Crystal; Symmetry; System; Functional; Remark; Work function [eV]
LaYIrGa; -; (010)-oriented film, about 10 Å thick (on the ordered crystal's own axes); vdW-DF-C09; -; 2.5
Pt5Al; P4/mmm; (101) face, 10.8 Å film; r2SCAN meta-GGA; -; 5.2
Sc3Hf2NbN6; C2/m; (010) face, 14.1 Å film; r2SCAN+D3(BJ); -; 2.9
YSc8; I4/mmm; (110) surface, 20.7 Å film; DFT (PBEsol); -; 2.9
Ta2Nb2CN3; P-3m1; (11-20) face, 4.6 Å film; optB88-vdW; -; 4.5
TiV2Ru; F-43m; (110) surface, 4.2 Å film; r2SCAN+SOC; -; 4.4
Pd3Te2; R32; (0001) face, 7.9 Å film; SG4; -; 5.0
Au8In; C2/m; (100) face, 17.2 Å film; r2SCAN meta-GGA; doubtful; 4.9
MgLa3Zn4; R-3m; (10-10) face, 7.3 Å film; r2SCAN meta-GGA; -; 3.0
chromium diphosphide; -; (100)-oriented film, about 7 Å thick, with Mo for the outermost Cr; DFT-LDA; -; 4.7
Ti2Ni; I4/mmm; (001) surface, 14.4 Å film; PBEsol+SOC; -; 3.9
AuCrTe2; R-3m; (10-10) face, 10.3 Å film; HSE12s; doubtful: this k-mesh is coarse for a metal; 5.1
Hf3Si; Pm-3m; (111) face, 12.2 Å film; GAM; -; 3.9
IrRhGe4; I41/amd; (100) face, 8.3 Å film; HSE06 hybrid DFT; -; 4.7
Ta3Al2C; P4132; (001) face, 7.0 Å film; WC; -; 4.1
HfGeS; P4/nmm; (100) face, 3.6 Å film; HSE06 hybrid DFT; -; 4.5